r2SCAN + SOC run on BiSr4NTe (space group I4mm) (remark: The undoped crystal's own electrons and holes change the coefficient by 10 μV/K or more up to 10¹⁸ per cm³ at 900 K, and the second set's often at heavier doping and lower temperature too. Those values hang on the gap, and on giving electrons and holes the same relaxation time. r2SCAN usually makes a gap too narrow. HSE06 gives these bands a gap of 0.94 eV) finished: intrinsic conductivity per unit relaxation time (σ/τ) at T = 600 K = 0.0028 ×10¹⁸ per Ω m s, intrinsic conductivity per unit relaxation time (σ/τ) at T = 900 K = 0.054 ×10¹⁸ per Ω m s
r2SCAN + SOC run on Mg3V2O8 (magnesium orthovanadate) (space group R-3m), positive charge carriers (holes) finished: thermoelectric power (TEP) at 600 K with doping of 1e+18 per cubic centimetre = 824 μV/K, thermoelectric power (TEP) at 600 K with doping of 1e+19 per cubic centimetre = 625 μV/K, thermoelectric power (TEP) at 600 K with doping of 1e+20 per cubic centimetre = 427 μV/K, thermoelectric power (TEP) at 600 K with doping of 1e+21 per cubic centimetre = 229 μV/K
r²SCAN run on KLaPdO3 (space group C2/m), at 300 K finished: lattice thermal conductivity along the a axis = 4.9 W/m·K, κL,b = 5.2 W/m·K, lattice thermal conductivity κl in the c direction = 1.6 W/m·K
r²SCAN run on TiMg6O8 (space group Fm-3m), at 600 K finished: median heat-carrier MFP = 16 nm, median vg of heat-carrying phonons = 5.3 km s⁻¹, median τph (heat carriers) = 2.9 ps
r²SCAN run on Nb5Se4 (space group I4/m), Nb 3d core level, reference: niobium, in space group 229 finished: binding energy below the Fermi energy = 203.46 eV, ΔBE = 1.16 eV, initial-state contribution to the binding energy shift = 1.29 eV, core-hole screening contribution to the binding energy shift = -0.12 eV
r²SCAN run on Bi2Pt2ZrMg (space group I-42d) finished: vibrational free energy F_vib at T = 50 K = 23 meV atom⁻¹, vibrational free energy F_vib at T = 100 K = 18 meV atom⁻¹, vibrational free energy F_vib at T = 200 K = -6 meV atom⁻¹, vibrational free energy F_vib at T = 298 K = -42 meV atom⁻¹, vibrational free energy F_vib at T = 600 K = -194 meV atom⁻¹, vibrational free energy F_vib at T = 1000 K = -457 meV atom⁻¹
r2SCAN+rVV10 run on RbAuCl4 (rubidium tetrachloroaurate) (space group C2/c) finished: vibrational free energy F_vib at T = 50 K = 26 meV atom⁻¹, vibrational free energy F_vib at T = 100 K = 19 meV atom⁻¹, vibrational free energy F_vib at T = 200 K = -7 meV atom⁻¹, vibrational free energy F_vib at T = 298 K = -44 meV atom⁻¹, vibrational free energy F_vib at T = 600 K = -201 meV atom⁻¹, vibrational free energy F_vib at T = 1000 K = -469 meV atom⁻¹
r2SCAN+rVV10 run on CdS (space group R3m), at 300 K finished: lattice thermal conductivity along the a axis = 9.8 W/m·K, κL,b = 9.8 W/m·K, lattice thermal conductivity κl in the c direction = 9.4 W/m·K [measured: CdS (greenockite, P63mc): thermal conductivity = 14 W/(m K) (in the basal plane); CdS (phase not stated): thermal conductivity = 0.2 W/(cm K) (along c, 300 K, lattice part)]